N substituting for O near the SiO2/Al0.25Ga0.75N interfaces on both polar faces, a-SiO2/Al0.25Ga0.75N(000-1) N-face, interface 2, 1.2 Å into the a-SiO2, site bonded to 2 Si by HISS (remark: one site in one model; shallow levels aren't counted; includes a wider rearrangement of the stack) → lowest-energy charge state with the Fermi level at the Al0.25Ga0.75N valence band edge 2 e, thermodynamically stable charge state at E_F = E_CBM in Al0.25Ga0.75N -1 e
near-interface N dangling bond with two Si back bonds for Si3N4 on polar-oriented Al0.25Ga0.75N, 1.8 Å inside the a-Si3N4 layer, measured from interface 2 with the N-face (000-1) of Al0.25Ga0.75N by DFT (r2SCAN) (remark: one site in one model; shallow levels aren't counted) → lowest-energy charge state with the Fermi level at the Al0.25Ga0.75N valence band edge 0.00 e, thermodynamically stable charge state at E_F = E_CBM in Al0.25Ga0.75N -1 e